Computed values

At the r2SCAN level, chalcopyrite MgGeP₂ (+1.6% axial strain in the [001] direction) shows a lattice constant a of 5.733 Å, a lattice constant c of 10.79 Å, a density of 2.977 g/cm³, a mean distance to the nearest neighbour of 2.388 Å, a shortest distance from Mg to its first shell of neighbours of 2.539 Å and a longest distance from Mg to its first shell of neighbours of 2.539 Å. In experiments on unstrained MgGeP2 (sphalerite, F-43m), the density is 2.92 g/cm³ (298 K, X-ray).
At the BEEF-vdW level, CuInSn [P4/nmm, tetragonal] shows a volume of 23.2 Å³/atom.
According to PBEsol, BaPtInSn₂ [Imm2, orthorhombic] ((001) in-plane biaxial strain of -0.8%) has a volume of 26.1 Å³/atom.
According to PBEsol, Ba2CN2Cl2 [C2/m] has a formation energy of -1.65 eV/atom.
According to r2SCAN, ordered W₀.₅Mo₀.₅Rh [P4/mmm, tetragonal] has a volume of 14.6 Å³/atom.
According to LDA, HfSe₃ [P2₁/m, monoclinic] (+0.75% axial strain in the [010] direction) has a calculated band gap of 0.25 eV. In experiments on unstrained HfSe3 (ZrSe3 type, P21/m), the optical gap is 1.02 eV (diffuse reflectance spectroscopy).
At the LAK level, Mo₂PtNi [Pmm2, orthorhombic] (remark: doubtful: it includes the strain energy of another functional's geometry) shows a formation energy of -0.10 eV/atom.
According to GW (G0W0@PBEsol), Li₄AgCl₅ [R3m, rhombohedral] (-1% axial strain in the [11̄00] direction) has a calculated smallest direct gap of 4.893 eV.
At the N12 level, SiN₂ [Pa3̄, cubic] (uniaxial ε_[111] = +2%, ε⊥ = 0) (remark: without LO-TO splitting) shows a highest zone-center phonon of 1010 cm-1.
At the vdW-DF level, ordered Cs₀.₅K₀.₅RbTe [P3̄m1, trigonal] shows a formation energy of -1.21 eV/atom.
At the MACE-MPA-0 (machine-learned potential) level, Sb₃AlN₃P [P3m1, trigonal] (remark: doubtful: it relaxed to a cell whose proportions differ from the given one's by over 8%) shows a formation energy of 0.10 eV/atom.
At the TASK level, BeZnIBr₃ [P1, triclinic] (remark: doubtful) shows an electron effective mass of 1.28 m_e.
According to AM05, Ti₂NbCu [Fm3̄m, cubic] has a volume of 15.2 Å³/atom.
According to MACE-MPA-0 (machine-learned potential), chalcopyrite-type ZnGeP₂ ((001) in-plane biaxial strain of +1.2%) has an energy relative to the unstrained cell of 1.644 meV/atom and a mean in-plane stress, positive in tension of 1.060 GPa.
According to HSE06, α-GaN ([0001], [11̄00] shear strain component = +4.5%) has a calculated band gap of 3.07 eV. Experiment gives unstrained GaN (wurtzite, P63mc) a band gap of 3.39 eV (298 K).
At the PET-MAD-S 1.6 (machine-learned potential) level, ordered Sc₀.₅Al₀.₅N [P4/mmm, tetragonal] ((001) in-plane biaxial strain of -2.4%) shows an energy relative to the unstrained cell of 18.57 meV/atom and a mean in-plane stress, positive in tension of -13.28 GPa.
According to HSE06, MoRu₃Al₂ [Cmmm, orthorhombic] has a calculated band gap of 0.00 eV.
At the LDA level, YInP₂O₈ [I4̄m2, tetragonal] shows a formation energy of -2.88 eV/atom.
At the PBEsol level, ordered Cd₀.₄Zn₀.₆Te [I4̄m2, tetragonal] (fixed Mg₂Zn₃Te₅ cell) shows a calculated band gap of 0.92 eV. Measurements on Cd0.4Zn0.6Te (alloy, zincblende, F-43m) find an optical gap of 1.7 eV (film, direct, thermally evaporated, annealed at 400 C in Ar, UV-VIS-NIR spectroscopy).
According to r²SCAN+SOC, SrNiAuCd [R3m, rhombohedral] has a density of states within about 0.2 eV of the Fermi level of 0.453 states/eV per atom and a mean Fermi velocity of 5.310 10⁵ m/s.
According to HSE06, ScGeTe [P4/nmm, tetragonal] has a calculated band gap of 0.00 eV.
At the PBEsol level, ordered YSc₀.₅In₀.₅N₂ [P4/mmm, tetragonal] shows a bulk modulus of 176 GPa.
At the PBEsol level, BaLaGa₂Ge₂ [P3̄m1, trigonal] shows a resistivity at 300 K of 74.4 μΩ cm.
According to r²SCAN+rVV10, ordered Mg₀.₅Cd₀.₅SiSb₀.₅As₁.₅ [P1, triclinic] (remark: doubtful: it includes the strain energy of another functional's geometry) has an energy of mixing from MgCdSi2As4 and MgCdSi2Sb4 in the I-4 structure of 15.31 meV/atom.
At the r2SCAN level, PdCuIn₄ [I422, tetragonal] shows a resistivity from phonons at 300 K (in the basal plane) of 11.26 μΩ cm, a resistivity from phonons at 300 K (along c) of 12.97 μΩ cm, an electron-phonon coupling constant λ of 0.605 and an electrons' mean free path at 300 K of 9.052 nm.
According to PBEsol, TiNiSi₂ [P4/nmm, tetragonal] has a density of states within about 0.2 eV of the Fermi level of 0.709 states/eV per atom, a shear modulus (Hill average) of 99.99 GPa, a Young's modulus (Hill average) of 245.2 GPa, an elastic constant C11 of 269.5 GPa, an elastic constant C12 of 115.7 GPa and an elastic constant C13 of 91.16 GPa.
At the HSE06 level, Cs₂SrCdBi₂ [P4̄m2, tetragonal] shows a formation energy of -0.64 eV/atom.
According to HISS, BeZn4S5 [I-4m2] (+2.4% biaxial strain in the (001) plane, other dimensions held) has a lowest optical phonon at the zone centre (negative if imaginary) of 75.62 cm⁻¹.
According to r²SCAN+rVV10, TlSnI₃ [R3̄, rhombohedral] has a volume of 44.1 Å³/atom.
According to r²SCAN+SOC, Sn2CGe [P3m1] has a formation energy of 0.64 eV/atom.
According to SevenNet-l3i5 (machine-learned potential), Ba₃Hf₂ZrO₉ [Cmmm, orthorhombic] has a lowest optical phonon at the zone centre (negative if imaginary) of 74.01 cm⁻¹.
At the r2SCAN level, K2BeO2 [I4/mmm] (remark: doubtful) shows a hole mass (harmonic mean over directions) of 2.609 m_e.